Computed values

DFT (PBEsol) run on a single Re adatom on Ta(110) (remark: the same calculation in r2SCAN+rVV10 missed its lab check on metal adatoms) finished: E_ads (vs. isolated atom, negative = bound) = -7.670 eV